formula & space group & case & theory & remark & result \\
\hline
Be on Ta's site in amorphous Ru37Ta37N26 & - & mean over sites & r²SCAN & not checked against measurements; a learned potential made the glass; only 2 sites gave a value & substitution energy relative to bulk Be and bulk Ta 1.69 eV \\
clean β-Ga$_2$O$_3$(010) surface & - & surface Ga atom (bonded to 3 O, and to F of the adsorbate; 0.1 Å below the adsorbate-free surface's top heavy atom) beside reacted SiF4 (split into F3Si (on Ga and O) and F (on Ga)), coverage = 0.73/nm2 & r2SCAN ΔSCF on r2SCAN+rVV10 geometries & its lab check passed, but had no case like this; the surface is metastable, as it has a lower form; other products may be lower & Ga 2p3/2 CLS relative to the substrate component 0.16 eV; initial-state contribution to the Ga 2p3/2 core-level shift relative to the substrate peak -0.05 eV; Ga 2p3/2 final-state shift vs. the substrate line 0.21 eV \\
zincblende gallium monophosphide & F-43m, cubic & Te-H pair (Te$_{P}$–H$_{i}$), charge state 0 & r²SCAN & - & Bader charge of one Ga atom 0.7 Å from the defect center 0.84 e; mean Bader charge per atom for 3 P atoms lying 2.4 Å from the defect center -0.80 e; mean Bader charge per atom for 3 Ga atoms lying 3.8 Å from the defect center 0.83 e; mean Bader charge per atom for 3 Ga atoms lying 4.1 Å from the defect center 0.75 e; mean Bader charge per atom for 3 P atoms lying 4.4 Å from the defect center -0.78 e; Bader charge of one P atom 4.6 Å from the defect center -0.80 e \\
gaseous HfF4(thf) & - & name: tetrafluoro(tetrahydrofuran)hafnium & G0W0@ωB97X-D3(BJ)//ωB97X-D3(BJ) & not checked against measurements & BE of occupied level 13 (levels counted from the highest, degeneracies grouped) 16.4 eV; BE of occupied level 14 (levels counted from the highest, degeneracies grouped) 18.3 eV; BE of occupied level 15 (levels counted from the highest, degeneracies grouped) 18.3 eV; BE of occupied level 16 (levels counted from the highest, degeneracies grouped) 20.9 eV; BE of occupied level 17 (levels counted from the highest, degeneracies grouped) 20.9 eV; BE of occupied level 18 (levels counted from the highest, degeneracies grouped) 25.0 eV \\
O interstitial near the HfO$_2$–Ge(001) interface & - & 0.5 Å into the Ge from interface 1, the upper (001) face of Ge against HfO2, bonded to 2 Ge at charge +2, bonded to 1 Ge + 1 Hf at charge -2 & HSE & one site in one model; includes a wider rearrangement of the stack; not converged with the cell's size; this method missed its lab check; includes rebonding & total mass-weighted displacement, +2/0 21.9 amu^½ Å \\
diamond (110) face with all other surface sites capped by H atoms & - & reaction H(g) + CH3* → CH2* + H2(g) (abstraction by a radical) at a surface C atom, co-adsorbed H on an adjacent C, slab supercell with 1.07 nm² surface area per side & ωB97M-V//r2SCAN+rVV10 & r2SCAN+rVV10 missed its lab check on barriers & activation energy with respect to the adsorbed reactant 0.23 eV; E$_{TS}$ relative to separated reactants 0.29 eV; backward barrier from the adsorbed products 0.74 eV; overall energy barrier including desorption (largest rise from any state to a later one) 0.29 eV \\
amorphous In-Zn oxide (In:Zn = 1:3) & - & O atom (bonded to 1 In and 3 Zn at 1.98 to 2.27 Å), defect-free, quenched sample 5 & HSE06 on r2SCAN geometries & such values missed their lab check; a learned potential made the glass & ¹⁷O quadrupolar coupling constant C_Q -2.35 MHz \\
oxidative addition Co(CO)$_2$(NO)(g) + HBr(g) → CoHBr(CO)$_2$(NO)(g) & - & - & ωB97M-V//ωB97X-D3(BJ) & spin-contaminated & ratio of the Eckart tunneling-corrected to the uncorrected rate constant for the highest TS at 100 °C 1; ratio of the Eckart tunneling-corrected to the uncorrected rate constant for the highest TS at 200 °C 1; ratio of the Eckart tunneling-corrected to the uncorrected rate constant for the highest TS at 300 °C 1; ratio of the Eckart tunneling-corrected to the uncorrected rate constant for the highest TS at 400 °C 1 \\
N$_2$H$_4$* decomposition to 2 NH$_2$* on the (321) surface of molybdenum already carrying 2.4 cyclopentadienyl (Cp) groups per square nanometer & - & cell cross-section 1.67 nm^2 & optB88-vdW//rev-vdW-DF2 & not checked against measurements; the layer rearranges into a lower form than its reference; the layer has a lower arrangement that the search missed & reaction energy for separately adsorbed reactants and products -3.20 eV \\
HBr on AlN(10-10) where each outermost Al holds one OH and each outermost N holds one H & - & coverage 1.08 per nm², reacted: split into Br (unbound) and H (on O), 1 Br-H bond opened & RPBE-D3//r2SCAN+rVV10 & not checked against measurements; the surface is metastable, as it has a lower form; other products may be lower & reactive adsorption energy relative to the gas-phase molecule (negative = exothermic) -0.74 eV \\
fluorinated (111) facet of bixbyite In$_2$O$_3$ carrying 3.4 F per square nanometre & - & ligand transfer F* + SiBr4 → Br* + SiFBr3, which hands Br to a top In atom (originally bonded to 3 O and 3 F), 1.78 nm^2 surface supercell & HSE06-D3(BJ)//r2SCAN+rVV10 & r2SCAN+rVV10 missed its lab check on barriers; a higher saddle may lie on the way; a lower path may exist; the barrier may be largely the molecule's release from another site & transition state energy with respect to the separated reactants -0.04 eV; backward barrier from the adsorbed product state 1.88 eV \\
indium zinc oxide (amorphous, 5 In per 1 Zn) & - & In atom (bonded to 6 O; 3.72 Å from the defect) at an O vacancy (charge 0; the missing O was bonded to 2 In and 1 Zn; nearest metals Zn at 1.7 Å, In at 2.1 Å, In at 2.5 Å, Zn at 2.7 Å and In at 3.0 Å) & r²SCAN & such values missed their lab check, which had only other elements; a learned potential made the glass; it may ionize in a larger cell & quadrupole coupling constant C_Q of ¹¹⁵In 226 MHz; electric-field-gradient (EFG) asymmetry η 0.41 \\
clean c-TaN(100) with a distorted structure & - & surface Ta atom (bonded to 5 N and H, and to C of the adsorbate; 0.7 Å below the adsorbate-free surface's top heavy atom; one of 2 alike) beside intact adsorbed InMe3, coverage = 0.65/nm2 & RPBE ΔSCF on r2SCAN+rVV10 geometries & its lab check passed, but had no case like this; the thin slab distorts; the surface is metastable, as it has a lower form; the slab is probably too thin, so it may be 0.4 eV off; its calibration, in a metal, may not carry over; at best metastable, as a reacted form is lower & E$_B$(Ta 4f7/2) (E$_F$ = 0, calibrated to one experimental line) 23.84 eV \\
H/Ge(100)-(2×1) with H-Ge-Ge-H dimers & - & etch step (*Ge)2(*GeH)Ge(CH3) + HF(g) → (*Ge)2GeF(CH3) + *GeH2 (HF breaking the Ge-Ge dimer bond), supercell cross-section 1.28 nm² & transition-state theory on HSE06-D3(BJ)//r2SCAN+rVV10 & r2SCAN+rVV10 missed its lab check on barriers & common logarithm of the rate in s⁻¹ per empty site for crossing the barrier from the gas at 1 Torr and 25 °C -18.5; common logarithm of the rate in s⁻¹ per empty site for crossing the barrier from the gas at 1 Torr and 250 °C -9.3; common logarithm of the rate in s⁻¹ per empty site for crossing the barrier from the gas at 1 Torr and 600 °C -4.2; log10 k (k in s⁻¹, reaction from the adsorbed state, 25 °C) -12.0 \\
aqueous [WO(C$_6$H$_4$O$_2$)$_2$(OH)]⁻ ion & - & octahedral, singlet, ligand bound by 4 phenolic O; ligand, in any protonation state: catecholate & B3LYP-D4/C-PCM with 12 explicit outer waters & - & d$_{mean}$(W–O_phenolic) 2.024 Å; average W–O(oxo) bond length 1.753 Å; ⟨r(W–O$_{OH}$)⟩ 1.878 Å; number of hydrogen bonds donated to outer-sphere water molecules 1; number of H-bonds accepted from outer-shell waters 5 \\
gas-phase oxygen transfer Ir(EtCp)(CO) + N2O → IrO(EtCp)(CO) + N2 & - & - & transition-state theory with Eckart tunneling on PW6B95-D3(BJ)//ωB97X-D3(BJ) & the same calculation in ωB97M-V missed its lab check on rates; needs a change of spin, so may be far slower; another path, which needs no crossing of spins, may set the rate; overstated, as the saddle lies below the reactants; strong spin-orbit coupling is left out; a far lower saddle may exist & log10 of the HPL rate coefficient (cm³ molecule⁻¹ s⁻¹) on the singlet PES at 100 °C -12.8; log10 of the HPL rate coefficient (cm³ molecule⁻¹ s⁻¹) on the singlet PES at 200 °C -13.2; log10 of the HPL rate coefficient (cm³ molecule⁻¹ s⁻¹) on the singlet PES at 300 °C -13.5; log10 of the HPL rate coefficient (cm³ molecule⁻¹ s⁻¹) on the singlet PES at 400 °C -13.7 \\
O added to a regular As-As bond near the interface of Al$_2$O$_3$ on the As-terminated (001) face of In$_{0.5}$Ga$_{0.5}$As & - & depth 1.2 Å in the In$_{0.5}$Ga$_{0.5}$As, upper As-terminated (001) face against Al$_2$O$_3$, interface 1 & TASK & one site in one model; one charge is only metastable; the passivant doesn't stay bonded at the defect; the defect moves or rebonds away from this site; a nearby site is lower; a lower state of another sort isn't counted; includes a wider rearrangement of the stack; the same calculation in HSE06 missed its lab check & trap energy E$_T$ − E$_V$ for the -1/-2 transition, with respect to the In$_{0.5}$Ga$_{0.5}$As valence band -0.89 eV \\
one-electron reduction of aqueous [Ce(H$_3$SiO$_4$)(H$_2$O)$_7$]³⁺ to [Ce(H$_3$SiO$_4$)(H$_2$O)$_7$]²⁺ & - & ligand, in any protonation state: silicate & PBE0-D3(BJ)/SMD//B3LYP-D4 with 12 explicit outer waters & the method's mean absolute error on like measurements is 0.19 V & standard-state reduction potential referenced to SHE 2.01 V \\
gaseous FeTi2(OiPr)9Cl & - & from the crystal with space group P-1, 2 formula units per primitive cell, an ordered model of a disordered crystal & rev-vdW-DF2 & - & dipole moment 6.16 D; average Fe–Cl bond length 2.201 Å; average Ti–O bond length 1.994 Å; average Fe–O bond length 2.120 Å; mean bridged Fe-Ti distance 2.985 Å; ⟨d(Ti–Ti)⟩ for bridged pairs 3.075 Å \\
the reaction HCOOH* → HCO* + OH* on Ru(10-15) precovered with 1.8 (EtCp) per nm² & - & 1.69 nm² cell & r2SCAN+rVV10//rev-vdW-DF2 & the same calculation in rev-vdW-DF2 missed its lab check on clean surfaces' barriers; any barrier to entering the layer is left out & apparent activation energy relative to the gas-phase reactant -0.98 eV \\
(Mg, W)-codoped w-GaN with Mg on 25% and W on 8.33% of cation sites & - & zero stress, one Ga$_{32}$Mg$_{12}$W$_4$N$_{48}$ SQS supercell, coherent switching path through the planar layered-hexagonal structure & HSE06 on r2SCAN+rVV10 geometries & not checked against measurements & ferroelectric switching barrier 267.6 meV per formula unit \\
ligand exchange [Zr(OH)$_4$(H$_2$O)$_2$] + C$_6$H$_{15}$NO$_3$ → [Zr(C$_6$H$_{12}$NO$_3$)(OH)(H$_2$O)] + 4 H$_2$O in water & - & ligand, in any protonation state: triethanolamine & ωB97M-V/SMD//B3LYP-D4 with 12 explicit outer waters & not checked against measurements, and ωB97M-V/SMD's mean absolute error on binding constants is 2.5 log units & log K$_{eq}$ at 25 °C 4.3; standard molar Gibbs energy of reaction at 25 °C -24.4 kJ mol⁻¹ \\
clean (010) face of orthorhombic NiSi (Pnma, shortest axis b) & - & surface Ni atom (bonded to 4 Si, and to 2 C of the adsorbate; 0.2 Å above the adsorbate-free surface's top heavy atom) beside reacted Pt(MeCp)Me3 (split into C2H6Pt (on Ni and Si), C6H7 (on Ni and Si) and CH3 (on Si)), coverage = 0.89/nm2 & RPBE ΔSCF on r2SCAN+rVV10 geometries & its lab check passed, but had no case like this; the thin slab distorts; the surface is metastable, as it has a lower form; other products may be lower & Ni 2p3/2 CLS relative to the substrate component -0.72 eV \\
a-InGaZnO (In:Ga:Zn = 1:3:2) & - & O atom (bonded to 2 Ga and 1 Zn; 3.53 Å from the defect) at an O vacancy (charge 0; the missing O was bonded to 1 In, 2 Ga and 1 Zn; nearest metals In at 1.6 Å, Ga at 2.0 Å, Zn at 2.1 Å, Ga at 2.2 Å and Zn at 3.6 Å) & r²SCAN & such values missed their lab check; a learned potential made the glass & ¹⁷O quadrupolar coupling constant C_Q 5.76 MHz; electric-field-gradient (EFG) asymmetry η 0.54 \\
trisilylamine adsorbed on bare wurtzite ZnO(10-10) & - & coverage 0.75 per nm², reacted: split into Si3NH7 (on O) and 2 × H (on Zn), 2 Si-H bonds opened & ωB97M-V//r2SCAN+rVV10 & not checked against measurements; other products may be lower & reactive adsorption energy relative to the gas-phase molecule (negative = exothermic) -3.68 eV \\
solid Lu(C5Me5)2(allyl) & - & I-4 molecular crystal with 4 formula units in the primitive unit cell & r2SCAN+rVV10//rev-vdW-DF2 & the same calculation in rev-vdW-DF2 missed its lab check on differences between like compounds & E$_{sub}$ (no ZPE or thermal corrections) 134.9 kJ mol⁻¹; sublimation enthalpy at 298 K, estimated as the static lattice energy magnitude minus 2RT 129.9 kJ mol⁻¹ \\
HfO2 & Pca21 & Al on Hf's site next to Y on Hf's site, charge -1, spin 1/2, about C1 symmetry, nucleus: O with 2 Hf at 2.05 to 2.09 Å and 1 Y at 2.13 Å, 2.93 Å from the atom with the most spin & PBEsol on HSE06 geometries & this charge is never the stable one; the electron may be partly the host's own & ¹⁷O A$_{iso}$ -2.67 MHz; ¹⁷O dipolar hyperfine coupling T (A∥ = a$_{iso}$ + 2T) -4.87 MHz; spin density integrated over the atom's Voronoi cell 0.030 electrons \\
regular Al-O bond near the interface of Al$_2$SiO$_5$ on GaN(0001) & - & 1.4 Å into the amorphous Al2SiO5 from interface 1, the Ga face, (0001), of GaN against Al2SiO5, total charge 0, reaction: Al-O + H2 → Al-H + H-O & r²SCAN & one path at one site in one model; the bonds that change differ from those named; only H's modes are counted; not checked against measurements & zero-point energy contribution to the forward reaction barrier for hydrogen (¹H) -0.069 eV; forward-barrier shift from zero-point motion with deuterium -0.049 eV; ZPE(transition state) − ZPE(final state) for hydrogen -0.154 eV; zero-point vibrational energy correction to the reverse activation barrier, deuterium isotope -0.109 eV; ΔZPE of reaction for H 0.086 eV; difference in zero-point energy between products and reactants, with deuterium 0.061 eV \\
rutile tin(IV) oxide & - & Ru dopant on a Sn site (RuSn), charge 0, spin 1, about D2h symmetry, nucleus: O with 3 Sn at 2.05 to 2.06 Å, 3.81 Å from the atom with the most spin, mean of 4 alike & r2SCAN on HSE06 geometries & in a test radical the isotropic part was over 25% off the all-electron value & ¹⁷O A$_{iso}$ -0.78 MHz; ¹⁷O dipolar hyperfine coupling T (A∥ = a$_{iso}$ + 2T) -0.36 MHz \\
bare W(110) plus 14.2 F/nm² & - & one impact of a neutral 15 eV Ar atom, incident along the normal, aimed at a point 0.1 Å from the middle of the widest gap between the top atoms, on a line that passes 1.92 Å from F 1.6 Å above the top and 1.74 Å from F 1.2 Å above the top, slab at 0 K, depths below the host's highest atom, negative above it & r2SCAN molecular dynamics & one trajectory, not a mean & distance from the impinging particle to its closest neighbor after 55.1 fs of simulation time 2.30 Å; distance from the impinging particle to its closest neighbor after 69.2 fs of simulation time 2.36 Å; distance from the impinging particle to its closest neighbor after 82.9 fs of simulation time 2.63 Å; distance from the impinging particle to its closest neighbor after 96.1 fs of simulation time 2.96 Å; distance from the impinging particle to its closest neighbor after 109.1 fs of simulation time 3.31 Å \\
indium zinc oxide (amorphous, 1 In per 5 Zn) & - & H atom (of a hydroxyl; nearest O at 1.022 and 1.56 Å; its O has Zn at 1.99 Å (which has 4 O), Zn at 2.07 Å (4 O), In at 2.17 Å (5 O)) at interstitial H (charge +1; as a hydroxyl; nearest metals Zn at 2.4 Å, Zn at 2.5 Å, Zn at 2.5 Å, Zn at 2.6 Å and In at 2.7 Å) & LAK on r2SCAN geometries & such values missed their lab check, which had only other elements; a learned potential made the glass & ²H quadrupole coupling constant C_Q 0.143 MHz; electric-field-gradient (EFG) asymmetry η 0.05 \\
freestanding monolayer 2H-MoTe$_2$ with CH$_2$ at the Te site & - & - & r2SCAN+rVV10 & not checked against measurements & formation energy when neutral (from graphite, H2 gas and solid Te) 1.53 eV \\